We ran r2SCAN+rVV10 on single Cd atom on a freestanding h-BN sheet, one layer thick, with one N atom removed (relaxed adsorption geometry, approach from above) and found that its Bader charge of Cd is 0.04 e, its Hirshfeld moment of Cd is 0.40 μB, its net spin moment is 1 μB and its shortest Cd-B distance is 2.52 Å.
When the reaction CH2* → CH* + H* on Si-terminated C49-TiSi2(021) (axes a < c < b) is calculated with harmonic transition-state theory on optB88-vdW//rev-vdW-DF2 (remark: the same calculation in rev-vdW-DF2 missed its lab check on barriers), the log10 of the forward rate constant in s⁻¹ (200 °C) is 5.4, the log10 of the forward rate constant in s⁻¹ (300 °C) is 6.7, the log10 of the forward rate constant in s⁻¹ (400 °C) is 7.7 and the log10 of the backward rate constant in s⁻¹ (300 °C, per site at unit coverages) is 3.4.